Fe3Co (Immm, No. 71); EAM (force field); volume 11.5 Å³/atom
LiMg7 (Im-3m); PBEsol; volume 21.9 Å³/atom